Simulation summary

ordered SrGa1.5Al0.5 in P-6m2, hexagonal | PBEsol | ρ(300 K): 35.8 uOhm cm
Ti2MoAl in Fm-3m, cubic | PBEsol | ρ(300 K): 37.2 uOhm cm
TaW2MoP4 in C2 | r2SCAN | ρ(300 K): 19.9 uOhm cm
α-zirconium | PBEsol | ρ(300 K): 50.3 uOhm cm [experimental value: resistivity = 41 μΩ cm (α, hcp, 298 K)]
CaIrGaSi in R3m, on the lattice of CaIrGaAl | r2SCAN | ρ(300 K): 26.7 uOhm cm
Ag3Cu in Pmm2, orthorhombic | r2SCAN | ρ(300 K): 3.1 uOhm cm
Zr4RuCu in P4/mmm, tetragonal | PBEsol | ρ(300 K): 22.8 uOhm cm
YZrAs in P4/nmm | PBEsol | ρ(300 K): 42.7 uOhm cm